Calculated properties

Sr2CrVO6 (Fm-3m) by r²SCAN+U → enthalpy of formation -2.87 eV per atom
monoclinic NiCaLiF6 (#15) by r²SCAN → enthalpy of formation -3.00 eV per atom
trigonal LiGeI3 (#156) by r²SCAN+D4 → enthalpy of formation -0.69 eV per atom
hexagonal EuSrSe2 (#186) by r²SCAN → enthalpy of formation -2.29 eV per atom
monoclinic FeAgLiF6 (#7) by r²SCAN → enthalpy of formation -2.29 eV per atom
rhombohedral VMgO3 (#161) by r²SCAN → enthalpy of formation -2.76 eV per atom
orthorhombic CoTaC (#62) by r²SCAN → enthalpy of formation -0.16 eV per atom
monoclinic Au2KP3 (#15) by r²SCAN+rVV10 → enthalpy of formation -0.34 eV per atom